First-principles data

rev-vdW-DF2 run on adsorbed atomic Cu on the Al-terminated (001) surface of θ-phase CuAl2 with a preadsorbed I coverage of 6.8 nm⁻², surface cell area 1.46 nm² (remark: the surface itself rearranges; an adsorbed atom has sunk below the surface; an adsorbed state may be short-lived) finished: minimum bond length from adsorbed-species copper to surface aluminum = 2.35 angstrom, nearest-neighbour distance from adsorbate Cu to surface Cu = 2.69 angstrom